| formula | symmetry | system | method | remark | result |
|---|---|---|---|---|---|
| AgCuZn2 | Imma | - | GGA-PBEsol | - | N(E) within ~0.4 eV of EF 0.265 states/eV per atom; maximum zone-centre vibrational frequency of the computational cell 236.0 cm-1 |
| RuAu2O5 | I4mm | - | r2SCAN+D3(BJ) | - | N(E) within ~0.4 eV of EF 0.228 states/eV per atom |
| W3TaSSe7 | Cm | neutral W_Se defect (site 1 of 7), 24-atom supercell | TASK | - | N(E) within ~0.4 eV of EF 0.373 states/eV per atom |
| GaBaP2O8 | C2/m | S_P defect, substituted fraction x = 1/8 | r²SCAN | doubtful: the average over energy may be far from the value at the Fermi level itself, and can even change the other way | N(E) within ~0.4 eV of EF 0.589 states/eV per atom |
| YbIr2 | Fd-3m | neutral N interstitial, 24-atom cell | r²SCAN | - | N(E) within ~0.4 eV of EF 0.689 states/eV per atom |
| SnCd3S2Se2 | Pmm2 | - | r²SCAN | - | N(E) within ~0.4 eV of EF 0.110 states/eV per atom |
| CaFe3O4 | Pm-3m | - | r²SCAN | doubtful: the run may have ended in a false, metastable or unconverged electronic or spin state | N(E) within ~0.4 eV of EF 0.587 states/eV per atom; spin polarization near EF -99.85 % |
| Al19MgMo4 | P1 | middle pair | GGA-PBEsol | - | N(E) within ~0.4 eV of EF 0.242 states/eV per atom |
| Ir4VLa2Si3 | P-4m2 | Ge_Si defect (5-fold site), substituted fraction x = 1/9 | vdW-DF2 | - | N(E) within ~0.4 eV of EF 0.682 states/eV per atom; spin polarization near EF -3.32 %; maximum local spin moment 0.511 Bohr magnetons |
| InAg2 | P-62m | Al_In defect (site 1 of 2), substituted fraction x = 1/9 | HISS | doubtful: the k-mesh, or the interpolation on it, may be too coarse | N(E) within ~0.4 eV of EF 0.253 states/eV per atom |
| GaPt7Ca2P3 | I-4m2 | - | WC | - | N(E) within ~0.4 eV of EF 0.346 states/eV per atom |
| Sn15BeRu8 | Imm2 | - | HSE12s | - | N(E) within ~0.4 eV of EF 0.455 states/eV per atom |
| AlB2-type NbB2 | P6/mmm | Cu_Nb defect, substituted fraction x = 1/8 | optPBE-vdW | - | N(E) within ~0.4 eV of EF 0.311 states/eV per atom |
| ScRu4Sn3 | I4/mmm | - | HISS | doubtful | N(E) within ~0.4 eV of EF 0.156 states/eV per atom |
| SnAu3P7 | P2_1/m | Te_P defect (site 3 of 4), substituted fraction x = 1/28 | GGA-PBEsol | - | N(E) within ~0.4 eV of EF 0.189 states/eV per atom |
| PtCo7 | Fm-3m | - | SCAN | - | N(E) within ~0.4 eV of EF 0.718 states/eV per atom; spin polarization near EF -62.07 %; maximum local spin moment 1.940 Bohr magnetons |
| Ir2Ca3Sr2 | P-1 | - | WC | - | N(E) within ~0.4 eV of EF 0.488 states/eV per atom |
| hexagonal Fe3Ge | - | Ni_Fe defect, Ni doping level: 16.7% | HSE | - | N(E) within ~0.4 eV of EF 0.303 states/eV per atom; spin polarization near EF -16.44 %; cell spin magnetic moment 15 Bohr magnetons; maximum local spin moment 3.107 Bohr magnetons |
| AlB2-type VB2 | P6/mmm | Hf_V defect, substituted fraction x = 1/8 | BEEF-vdW | - | N(E) within ~0.4 eV of EF 0.421 states/eV per atom |
| Ni4Pd3Pt | C2/m | Au_Pd defect (next to 8 Ni and 4 Pd), substituted fraction x = 1/12 | GGA-PBEsol | doubtful: it relaxed to a cell whose proportions differ from the given one's by over 8% | N(E) within ~0.4 eV of EF 1.503 states/eV per atom; spin polarization near EF -49.89 %; cell spin magnetic moment 16.23 Bohr magnetons; maximum local spin moment 0.760 Bohr magnetons |
| W2VCN2 | P-6m2 | Mo_W defect, substituted fraction x = 1/8 | AM05 | - | N(E) within ~0.4 eV of EF 0.348 states/eV per atom |
| Cr3N2 | C2/m | - | r2SCAN+rVV10 | - | N(E) within ~0.4 eV of EF 0.783 states/eV per atom |
| Hf2S | P6_3/mmc | C_S defect, substituted fraction x = 1/8 | GGA-PBEsol | - | N(E) within ~0.4 eV of EF 0.430 states/eV per atom |
| β-WB | Cmcm | Ga substituting for B, 1 in 14 | LDA | - | N(E) within ~0.4 eV of EF 0.387 states/eV per atom |